| Formula | System | Theory | Remark | IIR per cell (E ⊥ surface) [km/mol] |
|---|---|---|---|---|
| α-cristobalite SiO2(101) with a single-silanol density of 4.9 nm⁻² | band of the Si-O stretch of OH bonded to Si (mixed with the motion of the slab's own bonds; the higher in wavenumber of 2 such; 2 modes per cell) at the reacting site after the step O-SiMe3* + ZrCl4 → O-ZrCl3* + SiMe3Cl (earlier: SiMe3(NMe2) binds at O-H and loses NMe2 as HNMe2), simulation cell of 1.6 nm² | r2SCAN+rVV10 | not checked against measurements; the product may have lower forms | 1.2 |